DFT results

crystal, symmetry, method, calculated band gap [eV]
rhombohedral SrGe(BO3)2, "R-3, rhombohedral", hybrid DFT (HSE06), 6.52
orthorhombic thallium copper cobalt chloride Tl2CuCoCl6, "Cmc2_1, orthorhombic", r²SCAN+U+rVV10, 0.26
LiAlSi4O10, P2, DD-r²SCANH, 10.05
orthorhombic platinum tin sulfide PtSnS, "Pmn2_1, orthorhombic", DFT-PBE, 0.00